First-principles data

r2SCAN gives CaY₂TiO₆ (space group #63) a density ρ of 4.56 g/cm³ and a cohesive energy Ec of 6.72 eV atom⁻¹.
r2SCAN gives LiCaSb (space group #129) an E_form of -1.1 eV atom⁻¹.